Calculations on ordered InTe0.25Se0.25S0.5 (P3m1, no. 156) with PBE+D3(BJ) yield a single-crystal elastic constant C44 of 11.00 GPa, a maximum phonon frequency at Γ (simulation cell) of 254.2 cm-1 and a mixing enthalpy with respect to P3m1 In2SeS and P3m1 In2TeS of 4.481 meV atom⁻¹.

Calculations on VMoC (I-4m2, no. 119) with PET-OMAD-S (machine-learned potential) yield a single-crystal elastic constant C44 of 74.74 GPa.

Calculations on HfZrCN (P3m1, no. 156) with SevenNet-l3i5 (machine-learned potential) yield a single-crystal elastic constant C44 of 99.07 GPa.

With PET-OMat-S (machine-learned potential), we obtain for HfMoFe2Sb2 (R3m, no. 160) a single-crystal elastic constant C44 of 78.38 GPa, a polycrystalline Poisson's ratio ν (Hill average) of 0.285, an aggregate compressional wave velocity VP of 4.883 km/s, a transverse acoustic velocity vT in polycrystalline form of 2.679 km/s and a θD from the mean sound velocity of 340.5 K.

With PET-OMat-S (machine-learned potential), we obtain for CoNiGeSi (P4mm) a single-crystal elastic constant C44 of 95.30 GPa.

With SevenNet-l3i5 (machine-learned potential), we obtain for ordered In0.5Al0.5ScO3 (R3, no. 146) a single-crystal elastic constant C44 of 79.23 GPa, a maximum phonon frequency at Γ (simulation cell) of 643.5 cm-1, a mixing enthalpy with respect to R3 InSc3O6 and R3 InAl3O6 of 17.97 meV atom⁻¹, a polycrystalline Poisson's ratio ν (Hill average) of 0.298, an aggregate compressional wave velocity VP of 7.621 km/s and a transverse acoustic velocity vT in polycrystalline form of 4.090 km/s.

With PET-OMat-S (machine-learned potential), we obtain for Ti5C2N3 (I4/mmm) a single-crystal elastic constant C44 of 173.2 GPa.

Calculations on Fe2CoNi2 (I4/mmm, no. 139) with MACE-MPA-0 (machine-learned potential) yield a single-crystal elastic constant C44 of 98.18 GPa, a polycrystalline Poisson's ratio ν (Hill average) of 0.353, an aggregate compressional wave velocity VP of 5.248 km/s, a transverse acoustic velocity vT in polycrystalline form of 2.503 km/s and a θD from the mean sound velocity of 371.8 K.

With PBE+D3(BJ), we obtain for BiSbSeTe2 (R3m, no. 160) a single-crystal elastic constant C44 of 31.73 GPa and a polycrystalline Poisson's ratio ν (Hill average) of 0.240.

With PET-MAD-S 1.6 (machine-learned potential), we obtain for Hf5Al2C3 (R-3m, no. 166) a single-crystal elastic constant C44 of 121.9 GPa.

Calculations on ordered Al0.75Ga0.25As0.5Sb0.5 (P3m1, no. 156) with PET-MAD-S 1.6 (machine-learned potential) yield a single-crystal elastic constant C44 of 27.47 GPa, a maximum phonon frequency at Γ (simulation cell) of 354.0 cm-1, a mixing enthalpy with respect to P3m1 Ga2AsSb and P3m1 Al2AsSb of 2.390 meV atom⁻¹, a polycrystalline Poisson's ratio ν (Hill average) of 0.266, an empirical Vickers hardness estimate of 4.931 GPa and an aggregate compressional wave velocity VP of 4.867 km/s.

With SevenNet-0 (machine-learned potential), we obtain for TaVN2 (P-6m2) a single-crystal elastic constant C44 of 37.79 GPa.